First-principles data

With DD-PBE0 on HSE06 geometries, we obtain for a silicon antisite on the carbon site in 3C-carborundum (F-43m) (3C polytype, charge +1, spin 1/2, about Cs symmetry, nucleus: C with 4 Si at 1.88 to 1.89 Å, 3.12 Å from the atom with the most spin) a ¹³C isotropic hyperfine parameter a_iso of 3.90 MHz, an anisotropic ¹³C HFC A_aniso (A∥ = A_iso + 2A_aniso) of 4.02 MHz and an integrated spin magnetization in the atom's Voronoi volume of 0.036 electrons.